At the r2SCAN meta-GGA level, LaRhSb2 (space group P4/nmm) shows an E_form of -0.95 eV per atom.
At the r2SCAN meta-GGA level, a (001)-cut slab of WCr intermetallic (~12 Å thick) shows a mean density of states in a window of roughly ±0.2 eV centred on E_F of 0.953 states/eV per atom.
According to DFT-LDA, YSc₇N₈ (yttrium scandium nitride) (space group P4/mmm) has a calculated HOMO-LUMO energy gap ΔE_HL of 0.000 eV.
At the DFT (PBEsol) level, a Cu substitutional on Co (CuCo) in Co₂Al₃ intermetallic (space group I4/mmm) (1 out of 10) shows a mean density of states in a window of roughly ±0.4 eV centred on E_F of 0.462 states/eV per atom, a spin polarization ratio near the Fermi energy of -2.96 %, a net spin magnetization integrated over the cell of 3.146 μ_B and a largest atomic spin magnetic moment of 0.568 μ_B.